DFT results

DFT-HSE06 run on CoO12Te4Zn3 (P-1, No. 2) finished: average bond length from Zn to its 6 closest atoms = 2.183 Å
DFT-r2SCAN run on As8CdZn (P-1, No. 2) finished: average bond length from Zn to its 6 closest atoms = 2.741 Å